Relaxed structures from a DFT study of the aqueous equilibrium [Hg(NH2OH)(H2O)5]²⁺ + NH2OH ⇌ [Hg(NH2OH)2(H2O)2]²⁺ + 3 H2O; ligand, in any protonation state: hydroxylamine

They can include metastable forms and fragments. Learned potentials proposed many of the starting structures.

A dissolved species (12 H, 1 Hg, 2 N and 5 O atoms, charge +2, singlet), relaxed in B3LYP-D4 in a continuum of water:
20
pbc="F F F"
Hg 0.496 0.281 0.115
N 1.216 -0.981 1.702
O 0.804 -0.658 3.005
H 2.244 -0.967 1.699
H 0.922 -1.946 1.5
N 0.027 1.68 -1.452
O -0.255 1.103 -2.701
H -0.81 2.209 -1.179
H 0.794 2.357 -1.565
O -1.573 -1.159 -0.378
O -1.057 1.062 2.24
O 1.179 -1.067 -2.18
H 0.045 -0.023 2.897
H 0.28 0.264 -2.724
H -2.289 -0.939 0.239
H -1.919 -0.919 -1.252
H -1.995 0.816 2.187
H -1.037 1.981 2.55
H 0.811 -1.959 -2.283
H 2.117 -1.135 -2.42

A dissolved species (10 H, 1 Hg, 2 N and 4 O atoms, charge +2, singlet), relaxed in B3LYP-D4 in a continuum of water:
17
pbc="F F F"
Hg 0.758 0.104 -0.426
N -0.074 1.454 -1.858
O -0.689 2.601 -1.334
H -0.761 0.945 -2.431
H 0.675 1.775 -2.485
N 1.806 -1.197 0.907
O 1.318 -2.508 1.001
H 2.787 -1.263 0.606
H 1.799 -0.774 1.847
O -0.85 1.576 1.108
O -1.013 -1.855 -0.087
H -1.805 -1.615 0.421
H -1.639 1.118 1.442
H -1.334 -2.298 -0.89
H -0.451 2.018 1.875
H -0.899 2.382 -0.387
H 0.374 -2.463 0.692

A dissolved species (8 H, 1 Hg, 2 N and 3 O atoms, charge +2, singlet), relaxed in B3LYP-D4 in a continuum of water:
14
pbc="F F F"
Hg 0.059 0.375 0.473
N 1.998 -0.383 0.879
O 2.634 -1.026 -0.191
H 1.941 -1.033 1.678
H 2.606 0.398 1.16
N -1.852 1.221 0.178
O -2.072 2.289 1.063
H -1.922 1.552 -0.797
H -2.567 0.491 0.321
O 0.316 -1.529 -1.372
H 0.146 -1.266 -2.291
H -2.966 2.631 0.865
H 1.899 -1.396 -0.75
H -0.218 -2.325 -1.218

A dissolved species (12 H, 1 Hg, 2 N and 5 O atoms, charge +2, singlet), relaxed in B3LYP-D4 in a continuum of water:
20
pbc="F F F"
Hg 0.628 0.336 0.177
N 1.929 -1.266 -0.429
O 2.117 -1.453 -1.807
H 1.563 -2.14 -0.028
H 2.858 -1.107 -0.018
N -0.494 2.091 0.719
O -1.773 1.844 1.243
H 0.026 2.608 1.44
H -0.584 2.71 -0.098
O 0.336 -0.761 2.53
O -1.891 -0.573 0.138
O 0.101 0.092 -2.537
H -2.283 -0.742 -0.733
H 1.108 -0.553 3.081
H -0.76 -0.272 -2.797
H -2.044 0.965 0.867
H 1.373 -0.958 -2.248
H -0.402 -0.301 2.961
H -2.073 -1.363 0.672
H 0.264 0.842 -3.133

A dissolved species with 12 outer waters (36 H, 1 Hg, 2 N and 17 O atoms, charge +2, singlet), relaxed in B3LYP-D4 in a continuum of water:
56
pbc="F F F"
Hg 1.217 0.385 -0.285
N 1.674 -0.754 1.453
O 1.178 -0.283 2.683
H 2.71 -0.824 1.543
H 1.278 -1.701 1.27
N 1.052 1.619 -2.01
O 0.875 0.899 -3.212
H 0.244 2.274 -1.927
H 1.925 2.186 -2.092
O -1.005 -0.978 -0.555
O -0.453 1.59 2.079
O 2.345 -1.089 -2.34
H 0.517 0.462 2.47
H 1.444 0.084 -3.102
H -1.642 -0.463 0
H -1.301 -0.829 -1.481
H -1.281 1.309 1.617
H -0.128 2.399 1.608
H 2.13 -2.048 -2.168
H 3.311 -1.016 -2.326
O -4.874 -0.164 2.221
H -4.941 -1.131 2.27
H -4.844 0.123 3.148
O 3.513 3.026 -2.136
H 3.701 3.44 -2.993
H 3.513 3.764 -1.505
O -3.148 1.78 -1.694
H -2.76 1.088 -2.284
H -4.003 2.021 -2.081
O 0.343 -3.093 0.49
H -0.306 -2.448 0.122
H -0.122 -3.6 1.2
O 0.437 3.753 0.686
H -0.137 3.76 -0.116
H 0.271 4.599 1.129
O -1.73 -0.111 -3.076
H -0.843 0.251 -3.299
H -2.017 -0.623 -3.848
O 1.78 -3.64 -1.734
H 1.221 -4.099 -2.379
H 1.23 -3.568 -0.913
O -2.674 0.688 0.795
H -2.997 1.138 -0.02
H -3.468 0.385 1.296
O -0.789 -4.329 2.655
H -1.757 -4.371 2.638
H -0.571 -3.597 3.286
O -1.041 3.483 -1.618
H -1.885 2.965 -1.655
H -1.13 4.196 -2.267
O 4.514 -0.835 1.666
H 4.877 -1.701 1.423
H 4.817 -0.695 2.577
O 0.019 -2.273 4.279
H 0.392 -1.558 3.716
H -0.681 -1.846 4.797

A dissolved species with 12 outer waters (38 H, 1 Hg, 2 N and 18 O atoms, charge +2, singlet), relaxed in B3LYP-D4 in a continuum of water:
59
pbc="F F F"
Hg -0.278 0.318 0.531
N 0.516 -1.064 1.933
O -0.307 -1.477 2.993
H 1.41 -0.685 2.305
H 0.751 -1.93 1.414
N -1.046 1.76 -0.835
O -1.197 1.273 -2.152
H -1.993 2.058 -0.514
H -0.392 2.572 -0.858
O -2.522 -1.267 0.191
O -1.401 0.731 3.807
O 0.227 -0.856 -2.066
H -0.705 -0.637 3.395
H -0.618 0.442 -2.214
H -1.968 -2.021 -0.112
H -2.966 -0.911 -0.612
H -2.244 0.667 3.29
H -1.661 0.748 4.741
H -0.106 -1.706 -1.689
H 1.207 -0.838 -1.938
O 2.247 1.413 0.117
H 2.521 0.841 -0.633
H 1.937 2.269 -0.259
O 2.899 -0.653 -1.609
H 3.248 -1.251 -0.901
H 3.538 -0.687 -2.336
O 3.646 -2.131 0.573
H 3.603 -1.411 1.25
H 4.543 -2.493 0.623
O 0.711 -4.09 3.508
H 1.422 -4.116 4.166
H 0.327 -3.193 3.585
O -3.506 0.377 2.134
H -3.181 -0.346 1.545
H -4.331 0.049 2.522
O -3.754 2.176 -0.008
H -4.037 1.545 -0.699
H -3.734 1.629 0.809
O -0.706 -3.102 -0.8
H -0.953 -3.892 -1.304
H 0.038 -3.376 -0.205
O 1.371 -3.678 0.841
H 2.253 -3.245 0.769
H 1.258 -3.946 1.782
O 1.053 3.696 -0.859
H 1.026 4.488 -0.302
H 1.239 4.013 -1.782
O 1.407 4.439 -3.434
H 2.191 4.038 -3.84
H 0.635 3.954 -3.822
O -3.729 0.068 -1.934
H -2.906 0.469 -2.283
H -4.185 -0.32 -2.696
O 3.148 0.001 2.232
H 2.937 0.7 1.567
H 3.713 0.412 2.902
O -0.843 3.119 -4.239
H -0.781 2.606 -5.06
H -0.972 2.45 -3.531
